Mn₂Ir₃Au₃ [P4̄m2] was studied in MACE-MPA-0 (machine-learned potential), where its shear modulus (Hill average) equals 66.46 GPa, its Young's modulus (Hill average) equals 177.9 GPa, its elastic constant C11 equals 244.7 GPa, its elastic constant C12 equals 151.2 GPa, its elastic constant C13 equals 151.8 GPa and its elastic constant C33 equals 256.8 GPa.
An ultrathin sheet of TiSSe was studied in PBE (remark: doubtful), where its electron affinity equals 5.7 eV.
Within HSE06, HgZnSTe [P3m1] (under an applied pressure of 6 GPa) (remark: doubtful: the step to a band edge, which was taken from another method's bands, may not hold here) is found to have a calculated band gap of 0.0 eV.
LaSc2YO6 [R32] was studied in PBE, where its formation energy equals -3.5 eV per atom.